Compound  Symmetry  Case  Theory  Cell volume per atom [Å3/atom]
monoclinic AlB$_{2}$N$_{2}$P  Cm  -  rVV10  13.7
tetragonal CoNiAl$_{2}$  P4/mmm  under 6 GPa  rSCAN  11.1
tetragonal Hf$_{3}$VO$_{8}$  P-4m2  -  CHGNet 0.3.0 (machine-learned potential)  11.0
Li4In2GaBi  R-3m  -  AM05  19.2
rhombohedral Zr$_{2}$Nb$_{3}$N$_{5}$  R-3m  -  PBE  11.3
Ca3La3Sn2  Pmmm  -1.5% biaxial strain in the (001) plane  optB88-vdW  32.2
cubic CaHfO$_{3}$  -  under 3 GPa  PET-OMat-S+D3(BJ) (machine-learned potential)  13.4
monoclinic BiSb$_{3}$Se$_{4}$Te$_{2}$  Pm  -  PBE+D3(BJ)  28.4